Compound, Space group, Case, Theory, Remark, Result
Y₂IrIn, "P4/mmm, #123", -, BLYP, doubtful, mean Fermi velocity 3.489 10⁵ m/s
Nb₃Zn, "Pm3̄m, #221", -, hybrid DFT (HSE06), doubtful, mean Fermi velocity 3.837 10⁵ m/s
SrYGa₂, "Amm2, #38", -, SCAN+rVV10, -, mean Fermi velocity 2.947 10⁵ m/s
MgNi, "P4/mmm, #123", -, DFT-PBEsol, doubtful, mean Fermi velocity 4.558 10⁵ m/s
ordered W₀.₅Mo₀.₅Co, "Cmmm, #65", -, WC, doubtful, mean Fermi velocity 4.522 10⁵ m/s
L12 Pt3Ag, Pm-3m, +0.8% uniaxial strain along [001], DFT (LDA), -, "mean Fermi velocity 4.446 10⁵ m/s; energy relative to the unstrained cell 0.316 meV/atom; uniaxial stress, positive in tension 0.909 GPa"
ScZrRuCu, "F4̄3m, #216", at the lattice parameters of ScZrRuIr, mBEEF, doubtful, mean Fermi velocity 4.690 10⁵ m/s
ZnAgCu, I4mm, -, DFT-PBEsol, doubtful, mean Fermi velocity 12.07 10⁵ m/s
CrB-type strontium monosilicide, -, -, HISS, doubtful, mean Fermi velocity 4.231 10⁵ m/s
Au₃Ge, "Pm3̄m, #221", -, DFT (LDA), doubtful, mean Fermi velocity 9.581 10⁵ m/s
LaScNiCu, "Amm2, #38", at the lattice parameters of LaYNiCu, DFT (r2SCAN), doubtful, mean Fermi velocity 3.099 10⁵ m/s
ZnRh2In, Fm-3m, on the lattice of LiRh2In, DFT (r2SCAN), doubtful, mean Fermi velocity 7.116 10⁵ m/s
platinum diantimonide, "Fm3̄m, #225", -, DFT-PBEsol, doubtful, mean Fermi velocity 7.248 10⁵ m/s
hexagonal close-packed aluminum, -, -, HISS, -, mean Fermi velocity 17.02 10⁵ m/s
NiSn₂, "R3̄m, #166", at the lattice parameters of AuSn₂, DFT (LDA), doubtful, mean Fermi velocity 7.729 10⁵ m/s
CaYPt2, P4/mmm, +1.5% uniaxial strain along [001], DFT (r2SCAN), doubtful, mean Fermi velocity 6.968 10⁵ m/s